First-principles data

MgZr₂C [R-3m] was studied in PET-OMAD-S (machine-learned potential) (remark: without LO-TO splitting), where its maximum zone-center phonon frequency (no LO-TO splitting) equals 580 cm⁻¹.